Computed values

Formula  Symmetry  System  experimental value  Method  Remark  Result
monoclinic KBiTiO₄  P2₁/c, No. 14  -  -  r²SCAN+rVV10  -  volume 14.2 Å³/atom
cubic Y₄Rh₃Pt₉  Pm3̄m, No. 221  -  -  r2SCAN  -  volume 17.0 Å³/atom
Cs2Ti6O6N3  P21/c  -  -  r2SCAN  -  volume 13.0 Å³/atom
BaThS3  Pnma  -  -  HSE06  -  calculated least direct gap 2.90 eV; calculated band gap with spin-orbit coupling 2.88 eV
monoclinic La₃Fe₂Sb₆  P2₁/m, No. 11  -  -  r2SCAN  -  volume 27.5 Å³/atom
tetragonal Co₂TeO₆  P4₂/mnm, No. 136  -  -  r²SCAN+U  -  bulk modulus 244 GPa
B1 ScSb(100) slab  -  -  -  RPBE  -  adsorption energy of O by RPBE -0.45 eV
rhombohedral Sc₂Cr₃O₁₂  R3̄, No. 148  -  -  r²SCAN+rVV10  -  density 2.63 g/cm³; energy above competing phases -71 meV/atom; cohesive energy 5.59 eV/atom
cubic Na₂MgRuH₆  Fm3̄m, No. 225  -  -  r2SCAN  -  bulk modulus 65 GPa
cubic Ti₂ReSi  Fm3̄m, No. 225  -  -  r2SCAN  -  net magnetic moment 0.00 μB/atom
orthorhombic YF3  Pnma  gap: HSE06, wavelength: 589, thickness: 500  refractive index = 1.46 (at 2500 nm)  r²SCAN with independent particles and HSE06's gap, at long wavelengths  -  long-wave refractive index by independent particles 1.56; long-wave birefringence by independent particles 0.035
tetragonal ScSiSb  P4/nmm, No. 129  -  -  r2SCAN  -  formation energy -0.48 eV/atom
Cu6WSiSe8  F-43m  -  -  HSE06  -  calculated band gap 1.69 eV
Nb2S  Cmcm  (010) surface  -  r²SCAN+D4  -  work function 4.15 eV
trigonal LiCu₃Rh₆O₁₂  P3̄1m, No. 162  -  -  r2SCAN  the magnetic order is undecided  net magnetic moment 0.09 μB/atom
Cu2Te3  C2/m  -  -  r²SCAN+rVV10  -  volume 22.9 Å³/atom